Calculated properties

Formula	Space group	Case	Method	Remark	Result
Mg3Pb4Se7	C2/m	-	PET-OMAD-S (machine-learned potential)	-	volume 25.0 Å³ per atom
IrSr₆Ba₈	#148	lanthanum substitutional on barium (12-fold site), 1 in 16	optB88-vdW	doubtful: it includes the strain energy of another functional's geometry	substitution energy 0.26 eV
AlAuTa₂	#123	-	MACE-MPA-0 (machine-learned potential)	-	bulk modulus 182 GPa
Bi₈Mg₄Ca₃Ba	#107	-	r2SCAN	-	volume 31.3 Å³ per atom
In₂Te(010) surface	#63	19.4 Å film	HSE06	-	density of states within about 0.2 eV of the Fermi level 0.279 states/eV per atom
Ca2Au2AsSb	P3m1	(11-20) surface, 6.8 Å film	HSE06	-	ionization potential 4.83 eV
IrNi5	Amm2	neutral Ir vacancy, 36-atom cell	r2SCAN	-	density of states within about 0.4 eV of the Fermi level 1.256 states/eV per atom; spin polarisation near the Fermi level -65.32 %; net spin moment of the cell 26.93 μB; largest spin moment on one atom 0.913 μB
VTiN	#129	-	r2SCAN	-	volume 11.0 Å³ per atom
WSe₆ICl₆	#2	neutral chlorine on the selenium site (site 3 of 3), 28-atom cell	LDA	-	density of states within about 0.4 eV of the Fermi level 0.544 states/eV per atom
CsRbInBr5	Pmmm	-	PBEsol+D3	doubtful: the cell and its end members may not have kept one structure	energy of mixing from Cs2InBr5 and Rb2InBr5 in the P4/mmm structure 0.096 meV/atom
Al₂Co₃W	#123	-	EAM (force field)	doubtful: it relaxed to a cell whose proportions differ from the given one's by over 8%	lowest optical phonon at the zone centre (negative if imaginary) 86.11 cm⁻¹
Al₃AuPt₂Zr₃	#157	nickel substitutional on platinum, 1 in 6	r2SCAN+rVV10	-	density of states within about 0.4 eV of the Fermi level 0.488 states/eV per atom